Calculated properties

r²SCAN ΔSCF on r²SCAN+rVV10 geometries run on hydroxylated wurtzite ZnO(0001), with 5.6 bridging OH per nm², surface Zn atom (bonded to 4 O; 1.4 Å below the adsorbate-free surface's top heavy atom) beside intact adsorbed SiMe3(NMe2), coverage 0.92 per nm² (remark: its lab check passed, but had no case like this; the slab has an unscreened polarization field; the slab's own field lowers the top's lines by roughly 0.2 eV against the substrate's; a bond of the surface opens) finished: zinc 2p3/2 core-electron binding energy shift (ΔCEBE) from the same level in the substrate = 0.62 eV, Zn 2p3/2 BE shift from the substrate line (initial-state part only) = 0.49 eV